[PBEsol ΔSCF on r2SCAN+rVV10 geometries] clean monoclinic HfO2(-111) surface, C atom (bonded to 2 F and 2 C; one of 4 alike) of intact adsorbed octafluorocyclobutane, surface coverage 0.76 nm⁻² (remark: not checked against measurements): core-level C 1s binding-energy shift (relative to C bonded to 2 F and 2 C in gaseous C4F8) = -0.39 eV
[HSE06 ΔSCF on r2SCAN+rVV10 geometries] clean β-Si3N4(0001) surface, C atom (bonded to 3 H and Si; one of 3 alike) of intact adsorbed SiMe3(NMe2), surface coverage 0.67 nm⁻² (remark: not checked against measurements; the surface is metastable, as it has a lower form; at best metastable, as a reacted form is lower): ΔEB(C 1s) relative to C bound to one Si and 3 H in gaseous (CH3)3SiN(CH3)2 = 0.51 eV
[PBEsol ΔSCF on r2SCAN+rVV10 geometries] Mo(110), with half a layer of O in threefold hollows (2×1), C atom (bonded to F and 2 C; one of 2 alike) of intact adsorbed hexafluorobutadiene, coverage 0.89 per nm² (remark: not checked against measurements; a bond of the surface opens): core-level C 1s binding-energy shift (relative to C bonded to 2 C and F in gaseous C4F6, after adding the adsorbate-free surface's work function) = -2.67 eV
[r2SCAN ΔSCF on r2SCAN+rVV10 geometries] OH-terminated α-cristobalite SiO2(101) bearing 4.9 single Si–OH groups per square nanometer, C atom (in C12H15HfO; bonded to H, 2 C and Hf; one of 8 alike) of the adsorbed product of the step O-Hf(MeCp)2(OMe)* + H2O + H2O → O-Hf(MeCp)2(OH)* + MeOH + H2O (earlier: Hf(MeCp)2Me(OMe) binds at O-H and loses Me as CH4), surface coverage 0.61 nm⁻² (remark: not checked against measurements; the product may have lower forms): core-level C 1s binding-energy shift (relative to C bonded to H, 2 C and Hf in gaseous Hf(MeCp)2Me(OMe), 1.42, 1.42 and 2.50 Å from its heavy neighbours) = 0.47 eV, initial-state part of the C 1s shift (relative to C bonded to H, 2 C and Hf in gaseous Hf(MeCp)2Me(OMe), 1.42, 1.42 and 2.50 Å from its heavy neighbours) = 0.99 eV, final-state (screening) part of the C 1s shift (relative to C bonded to H, 2 C and Hf in gaseous Hf(MeCp)2Me(OMe), 1.42, 1.42 and 2.50 Å from its heavy neighbours) = -0.52 eV
[RPBE ΔSCF on r2SCAN+rVV10 geometries] Ru(0001)-(2×2) with 0.25 ML of O in hcp sites, C atom (in CH3; bonded to 3 H, and to Ru of the surface) of the adsorbed product of the step Pt(MeCp)Me3 → Pt(MeCp)Me2* + Me*, surface coverage 0.99 nm⁻² (remark: not checked against measurements; the product may have lower forms): core-level C 1s binding-energy shift (relative to C bonded to 3 H and C in gaseous Pt(MeCp)Me3, after adding the adsorbate-free surface's work function) = -3.06 eV
[RPBE ΔSCF on r2SCAN+rVV10 geometries] TiN(111) slab capped by a complete O plane in place of the next N plane, with one O–H bond per three capping O atoms, C atom (in C4H8O; bonded to 3 H and C) of reacted butanal (turned into C4H9O2 (with OH from the slab, on Ti)), surface coverage 1.08 nm⁻² (remark: not checked against measurements; an idealized termination; other products may be lower; the hole is probably overscreened in this small cell): core-level C 1s binding-energy shift (relative to C bonded to 3 H and C in gaseous butanal, after adding the adsorbate-free surface's work function) = -1.86 eV
[RPBE ΔSCF on r2SCAN+rVV10 geometries] pristine (010) facet of Pnma NiSi (smallest lattice constant b), C atom (in C3NiO3; bonded to O and Ni; one of 2 alike) of reacted Ni(CO)4 (split into C3NiO3 (on Ni and Si) and CO (on Ni)), surface coverage 0.89 nm⁻² (remark: not checked against measurements; the thin slab distorts; the surface is metastable, as it has a lower form; other products may be lower): XPS chemical shift of C 1s vs. C bonded to O and Ni in the free Ni(CO)4 molecule, corrected by adding the adsorbate-free surface's work function = -3.09 eV
[HSE06 ΔSCF on r2SCAN+rVV10 geometries] bare α-Al2O3(0001), C atom (bonded to 3 H and C; one of 4 alike) of intact adsorbed SiH2(NEt2)2, coverage 0.73 per nm² (remark: not checked against measurements; partly dissociated, with a bond stretched by over 18%): core-level C 1s binding-energy shift (relative to C bonded to 3 H and C in gaseous SiH2(NEt2)2) = -0.46 eV
[r2SCAN ΔSCF on r2SCAN+rVV10 geometries] clean NiAl(110) slab, C atom (bonded to 2 H and C, and to Ni of the surface; one of 2 alike) of intact adsorbed C2H4, surface coverage 1.08 nm⁻² (remark: not checked against measurements): C 1s core-electron binding energy shift (ΔCEBE) from C attached to 2 H and another C in an isolated C2H4 molecule, with the adsorbate-free slab's work function added = -2.05 eV, C 1s core-level shift in the initial-state approximation (referenced to C bonded to 2 H and C in gas-phase C2H4, with the pre-adsorption work function added) = 1.56 eV, C 1s final-state shift vs. C bonded to 2 H and one C in gas-phase C2H4 after addition of the adsorbate-free substrate's work function = -3.61 eV
[RPBE ΔSCF on r2SCAN+rVV10 geometries] Ir(111) (clean surface), C atom (bonded to H and 2 C, and to 2 Ir of the surface; C-C 1.45 to 1.48 Å, C-surface Ir 2.14 to 2.34 Å) of intact adsorbed CoCp2, surface coverage 0.98 nm⁻² (remark: not checked against measurements; partly dissociated, with a bond stretched by over 18%): C 1s binding energy shift relative to C bonded to 4 H in gas-phase CH4, with the work function of the adsorbate-free surface added = -0.72 eV
[RPBE ΔSCF on r2SCAN+rVV10 geometries] Rh(111) (clean surface), C atom (bonded to 3 H and Si; C-Si 1.86 Å; one of 5 alike) of intact adsorbed SiMe3(NHSiMe3), surface coverage 1.01 nm⁻² (remark: not checked against measurements; at best metastable, as a reacted form is lower): core-level C 1s binding-energy shift (relative to C bonded to 3 H and Si in gaseous SiMe3(NHSiMe3), after adding the adsorbate-free surface's work function) = -0.86 eV
[PBEsol ΔSCF on r2SCAN+rVV10 geometries] bare RuAl(110), C atom (in C4H11NSi; bonded to 2 H, N and C; one of 2 alike) of reacted SiH3(NEt2) (split into C4H11NSi (on Al and Ru) and 2 × H (on Ru)), coverage 1.00 per nm² (remark: not checked against measurements; other products may be lower): core-level C 1s binding-energy shift (relative to C bonded to 2 H, N and C in gaseous SiH3(NEt2), after adding the adsorbate-free surface's work function) = -1.24 eV